Calculated properties

Calculations on tricarbonyl(trimethylenemethane)ruthenium adsorbed on a full inhibitor layer of acetylacetone (enol) (bound by Hacac + OH* → C5H7O2* + H2O; 3.0 per nm²) on hydroxylated m-ZrO2(-111) with 4.5 bridging OH/nm² (slab cell with a surface area of 1.33 nm²) with rev-vdW-DF2//r2SCAN+rVV10 (remark: not checked against measurements) yield a molecular adsorption energy (negative if bound) of -0.42 eV.

Calculations on (dimethylamino)trimethylsilane adsorbed on α-cristobalite SiO2(101) with 4.9 NH2 per nm² (1.63 nm² cell) with rev-vdW-DF2//r2SCAN+rVV10 (remark: not checked against measurements; the slab has a lower form; the surface is metastable, as it has a lower form) yield a molecular adsorption energy (negative if bound) of -0.61 eV.

With optB88-vdW//r2SCAN+rVV10, we obtain for tris(tert-butoxy)(hydroxy)silane adsorbed on clean Ru(0001) (slab cell with a surface area of 1.01 nm²) (remark: not checked against measurements; crowded by its periodic images) a molecular adsorption energy (negative if bound) of -1.70 eV.

Calculations on bis(cyclopentadienyl)dimethylhafnium adsorbed on a full inhibitor layer of butanethiol (bound by BuSH + OH* → C4H9S* + H2O; 3.3 per nm²) on a-HfO2 with an OH site density of 6.7 sites/nm² (slab cell with a surface area of 1.19 nm²) with rev-vdW-DF2//r2SCAN+rVV10 (remark: not checked against measurements; one patch of a glass that a learned potential made) yield a molecular adsorption energy (negative if bound) of -0.61 eV.

With r2SCAN+rVV10, we obtain for MoOCl4 adsorbed on a full inhibitor layer of (dimethylamino)trimethylsilane (bound by SiMe3(NMe2) + H* → SiC3H9* + C2H7N; 2.7 per nm²), less one molecule per cell, on a-Al2O3 with an OH site density of 7.2 sites/nm² (slab cell with a surface area of 1.11 nm²) (remark: not checked against measurements; one patch of a glass that a learned potential made; the slab has a lower form) a molecular adsorption energy (negative if bound) of -0.83 eV.

Calculations on (cyclopentadienyl)trimethoxohafnium adsorbed on a full inhibitor layer of acetylacetone (enol) (bound by Hacac + NH2* → C5H7O2* + NH3; 3.4 per nm²), less one molecule per cell, on amorphous Si3N4 with 4.3 NH2 and 4.3 NH per nm² (1.16 nm² cell) with HSE06-D3(BJ)//r2SCAN+rVV10 (remark: not checked against measurements; one patch of a glass that a learned potential made; the slab has a lower form) yield a molecular adsorption energy (negative if bound) of -0.71 eV.

Calculations on MoF6 adsorbed on TiN(111), with a full layer of F in the places of the next N (0.93 nm² cell) with rev-vdW-DF2//r2SCAN+rVV10 (remark: not checked against measurements; includes a rearrangement of the surface) yield a molecular adsorption energy (negative if bound) of -1.35 eV.

Calculations on tetrakis(dimethylamido)hafnium adsorbed on a full inhibitor layer of 3-hexyne (bound by hexyne → C6H9* + ½ H2; 3.3 per nm²) on bare Mo(110) (1.54 nm² cell) with optB88-vdW//r2SCAN+rVV10 (remark: not checked against measurements) yield a molecular adsorption energy (negative if bound) of -0.91 eV.